Calculated properties

rev-vdW-DF2//r2SCAN+rVV10 predicts that the reaction N2H4(g) + C2H5* → N2H3* + C2H6(g) (exchange with a surface group; the molecule's H atom bonds to the surface group's C atom, and the rest of the molecule stays on the surface) at a surface Ga atom on GaN(0001) with H background coverage around the reaction site (0.75 ML H coverage, H on an adjacent Ga, 1.05 nm² surface cell) (remark: not checked against measurements; the barrier may be largely the molecule's release from another site) has an activation barrier relative to the adsorbed state of 1.42 eV, an apparent barrier referenced to separated reactants of -0.31 eV and a reverse reaction barrier relative to the adsorbed product state of 0.33 eV.
HSE06 on r2SCAN geometries predicts that an In atom (bonded to 6 O at 2.11 to 2.28 Å) in amorphous In-Ga-Zn oxide (In:Ga:Zn = 1:4:1) (defect-free, quenched sample 8) (remark: such values missed their lab check, which had only other elements; a learned potential made the glass; the sign means little, as η is near 1) has a ¹¹⁵In quadrupole coupling C_Q (eQV_zz/h) of 161 MHz.
PBE0-D3(BJ)/SMD//B3LYP-D4 with no outer waters predicts that the aqueous conversion of [Y(C5H7O2)(OH)(H2O)5]⁺ (square antiprismatic, singlet, ligand bound by 2 carbonyl O) to [Y(C5H7O2)(OH)(H2O)4]⁺ (pentagonal bipyramidal, singlet, ligand bound by 2 carbonyl O) (balanced by liquid water; ligand, in any protonation state: acetylacetonate) (remark: not checked against measurements) has a ΔG°(25 °C) of -8.5 kJ mol⁻¹.
HSE06 (relaxed in HSE06) predicts that an O vacancy in amorphous Al-Sn-Zn oxide (Al:Sn:Zn = 1:2:4) (remark: a learned potential made the glass; not checked against measurements; the RPA puts such levels lower in energy) has a std. dev. of the charge-state transition level ε(+2/0) over sites of 0.32 eV, a standard deviation of the (+2/0) charge transition level over sites, after any downhill hop in each charge state of 0.26 eV and a std. dev. over sites of the (+2/0) charge-state transition level, both charges at a fixed site of 0.33 eV.
RPBE gives a single W adatom on bare WC(0001), ending in W (remark: the same calculation in r2SCAN+rVV10 missed its lab check on metal adatoms) an adsorption energy relative to the free atom (negative = bound) of -5.650 eV.
HSE06 on r2SCAN geometries (VASP) predicts that interstitial He at the coherent twin boundary on (111) in BP (F-43m) (a rotation twin, charge 0, relative to its lowest site in the bulk) (remark: not checked against measurements) has a relative energy of the site adjacent to 3 B and 3 P atoms at a distance of 0.0 Å from the middle of the fault of -0.551 eV.
TASK on r2SCAN geometries predicts that C-doped cubic BN (F-43m) with 1.56% of the N sites substituted (1.3×10²¹ cm⁻³) (periodic impurity array (q = 0), undoped r2SCAN latt. params., site sym. 3m, w/o SOC) (remark: not checked against measurements; another form is close in energy, and other methods may prefer it) has a CBM weight on C of 0.5 % and a CBM exchange splitting ΔE<sub>ex</sub> (minority − majority) of 0.009 eV.
r2SCAN + T-matrix and Boltzmann transport predicts that a Na<sub>Ga</sub> center in monoclinic gallium oxide (octahedral Ga position, charge q = 0, isotropic average) (remark: this method missed its lab check; rough, as an atom is too loosely held to be harmonic) has a κ<sub>L</sub> at 300 K with 1 × 10¹⁷ defects/cm³ of 18.7 W m-1 K-1, a 300 K lattice thermal conductivity at a defect density of 1E18 cm-3 of 18.4 W m-1 K-1, a κ<sub>ph</sub> (T = 300 K, n<sub>def</sub> = 1 × 10¹⁹ cm⁻³) of 16.5 W m-1 K-1, a κ<sub>ph</sub> (T = 300 K, N<sub>def</sub> = 1 × 10²⁰ cm⁻³) of 10.6 W m-1 K-1 and a phonon thermal conductivity at 300 K and a defect density of 1 × 10²¹ cm⁻³ of 3.75 W m-1 K-1.
transition-state theory on rev-vdW-DF2//r2SCAN+rVV10 predicts that the reaction O-H* + Sn(OMe)4 → O-Sn(OMe)3* + MeOH (first ligand exchange) on hydroxylated rutile SnO2(110), with 4.7 terminal OH and 4.7 bridging OH per nm² (1.29 nm² cell) (remark: r2SCAN+rVV10 missed its lab check on barriers; a barrierless path may exist; a lower path may exist; other bonds change too; sensitive to the slab's thickness; the products lie above the transition state) has a log k (base 10, s⁻¹) referenced to the adsorbed state, T = 100 °C of 6.8, a log k (base 10, s⁻¹) referenced to the adsorbed state, T = 200 °C of 8.1, a log k (base 10, s⁻¹) referenced to the adsorbed state, T = 300 °C of 8.9 and a log k (base 10, s⁻¹) referenced to the adsorbed state, T = 400 °C of 9.5.
PBEsol ΔSCF on HSE06 geometries gives an N atom (bonded to 3 Si at 1.70 to 1.71 Å; 3.3 Å from the defect's centre; 5.6 Å into the amorphous Si3N4 from the other interface) at a Si dangling bond (backed by three N) (charge -1; 6.9 Å into the amorphous Si3N4 from the interface) in a stack of SiO<sub>2</sub> on the Si<sub>3</sub>N<sub>4</sub> substrate (remark: atoms' shifts narrowly missed their lab check; one small model of the interface) a ΔBE(N 1s) vs. the interior mean of defect-free amorphous Si<sub>3</sub>N<sub>4</sub> of -0.72 eV, a nitrogen 1s chemical shift excluding final-state screening, referred to the average photoemission line inside the amorphous Si<sub>3</sub>N<sub>4</sub> film without the defect of -0.84 eV and a ΔBE(N 1s), final-state component, w.r.t. avg. BE inside defect-free a-Si<sub>3</sub>N<sub>4</sub> of 0.12 eV.
RPBE//rev-vdW-DF2 gives the NH<sub>3</sub>* → NH<sub>2</sub>* + H* step on iridium(111) carrying 2.5 preadsorbed N,N'-dimethylacetamidinate (Me-amd) ligands per nm² (1.61 nm² cell, Me-amd: N,N'-dimethylacetamidinate) an intrinsic activation energy of the surface step, from the adsorbed reactant of 1.11 eV and a reverse E<sub>a</sub> relative to isolated adsorbed products of 0.91 eV.
r²SCAN predicts that the recoil ejection of Se from the surface of WSe<sub>2</sub> (monolayer) (recoil of the topmost Se atom (3 Se-W bonds to the surface) at 50° to the outward normal, random open azimuth, 1.51 nm² supercell at 0 K) (remark: not checked against measurements) has a frozen-geometry removal energy E<sub>rem</sub> of neutral Se of 5.82 eV.
r²SCAN predicts that an O atom (bonded to 1 In and 3 Ga; 3.69 Å from the defect) at an O vacancy (charge +2; the missing O was bonded to 1 In and 2 Ga; nearest metals Ga at 2.1 Å, In at 2.2 Å, Ga at 2.6 Å, Ga at 2.8 Å and In at 3.6 Å) in a-In-Ga-O (cation ratio In:Ga = 2:1) (remark: such values missed their lab check; a learned potential made the glass; includes a lasting rearrangement of the glass) has a ¹⁷O QCC (C_Q) of 4.04 MHz and an electric field gradient asymmetry parameter of 0.51.
PBEsol on HSE06 geometries predicts that Pt on Si's site next to Te on Si's site in diamond cubic Si (Fd-3m) (charge +1, spin 1/2, about Cs symmetry, nucleus: Si with 4 Si at 2.35 to 2.37 Å, 3.88 Å from the atom with the most spin, mean of 2 alike) has a local spin population from Voronoi analysis of 0.036 electrons.
r2SCAN+rVV10 gives NO on an initially clean (110) surface of In<sub>0.5</sub>Ga<sub>0.5</sub>As (molecularly adsorbed at 0.69 per nm²) (remark: this method missed its lab check; the alloy is an ordered stand-in; a bond of the surface opens) an adsorption energy E<sub>ads</sub> (negative = exothermic) of -0.51 eV.
r²SCAN predicts that a Zn atom (bonded to 4 O; 3.93 Å from the defect) at an O vacancy (charge +2; the missing O was bonded to 4 Zn; nearest metals Zn at 2.0 Å, Zn at 2.1 Å, Zn at 2.3 Å, Zn at 2.5 Å and Zn at 3.3 Å) in a-In-Zn-O (cation ratio In:Zn = 1:5) (remark: not checked against measurements; a learned potential made the glass; includes a lasting rearrangement of the glass; without the cell's charged background, about 0.2 eV higher per unit of positive charge; with the core hole its sign may differ) has an initial-state Zn 1s core-level shift (CLS) from the mean Zn binding energy in the defect-free film of 0.25 eV and a Zn 1s binding energy shift in the initial-state approximation, relative to the same atom without the defect of 0.09 eV.
binary-encounter-Bethe (BEB) theory on G0W0 levels//ωB97X-D3(BJ) predicts that gaseous YCl2(NHMe) (name: dichloro(methylamido)yttrium) (remark: not checked against measurements) has a peak electron-impact total ionization cross section (TICS) of 17.3 Å² and an energy of the electron-impact ionisation cross-section maximum of 70 eV.
RPBE//r2SCAN+rVV10 predicts that the reaction O-H* + AlCl3 → O-AlCl2* + HCl (first ligand exchange) on hydroxylated monoclinic HfO<sub>2</sub>(001) surface with a bridging OH density of 7.6 nm⁻² (A = 1.06 nm² per surface cell) (remark: r2SCAN+rVV10 missed its lab check on barriers) has an activation barrier relative to the adsorbed state of 0.89 eV, an apparent barrier referenced to separated reactants of -0.27 eV and a reverse activation energy, taken as the largest rise from a minimum to a saddle point of 0.63 eV.
RPBE//rev-vdW-DF2 predicts that HCl* → Cl* + H* on Cl-precovered Rh(211) (5.6 Cl atoms/nm²) (in-plane cell area 1.07 nm²) (remark: not checked against measurements) has a reaction energy for separately adsorbed reactants and products of -0.33 eV.
r²SCAN predicts that a Mn<sub>B</sub> center in cubic boron arsenide (F-43m) (spin state with total moment 3 μB for defect charge +1 and 4 μB for defect charge 0) (remark: may be a broken-symmetry spin state; such values missed their lab check) has a relaxation energy in charge state +1, from the equilibrium geometry of charge state 0 of 0.04 eV, a Huang–Rhys factor for lattice relaxation after the charge-state change 0 → +1, evaluated in charge state +1 of 3.1, an effective harmonic phonon energy of the q = +1 potential energy curve in the +1/0 configuration coordinate diagram of 13 meV, a relaxation energy in charge state 0, from the equilibrium geometry of charge state +1 of 0.06 eV, a Huang–Rhys factor for lattice relaxation after the charge-state change +1 → 0, evaluated in charge state 0 of 3.0 and an effective harmonic phonon energy of the q = 0 potential energy curve in the +1/0 configuration coordinate diagram of 20 meV.
HSE06 on HSE06+D3(BJ) geometries predicts that a W atom (bonded to 5 Se at 2.47 to 2.52 Å; 2.9 Å from the defect's centre; 3.0 Å into the monolayer WSe2 from the other interface) at a Se vacancy with added 2 F (charge -1; spin moment 1 μB; 1.3 Å into the monolayer WSe2 from the interface) in a stack of a-HfO<sub>2</sub> on monolayer WSe<sub>2</sub> (remark: one small model of the interface) has a ground-state W partial charge from intrinsic atomic orbitals of 0.35 e.
optB88-vdW//rev-vdW-DF2 predicts that the formation of 2 NH<sub>2</sub>* from N<sub>2</sub>H<sub>4</sub>* on Mo(110) at a precoverage of 1.1 C<sub>6</sub>H<sub>6</sub> nm⁻² (in-plane cell area 1.75 nm²) (remark: the same calculation in rev-vdW-DF2 missed its lab check on clean surfaces' barriers; any barrier to entering the layer is left out) has a transition-state energy relative to the gas-phase reactant of -1.13 eV.
transition-state theory on PBEsol predicts that a single Co adatom on Cu(111) covered by one pseudomorphic Rh layer (remark: not checked against measurements; the added element's arrangement is assumed) has a surface-diffusion hop rate per path, lowest-barrier direction, 25 °C of 4.4e+09 s⁻¹, a surface-diffusion hop rate per path, lowest-barrier direction, 100 °C of 1.7e+10 s⁻¹ and a surface-diffusion hop rate per path, lowest-barrier direction, 250 °C of 8e+10 s⁻¹.
PBEsol on r2SCAN geometries gives Y migration by the vacancy mechanism in Ti2AlN (P63/mmc) (on Al's site, paired with a vacancy of Al) (remark: not checked against measurements; an upper bound; activation energies built on it missed their lab check) a migration energy in the (001) plane of 0.83 eV and a peak energy of the highest impurity–vacancy exchange step, measured from the most strongly bound impurity–vacancy pair of 0.09 eV.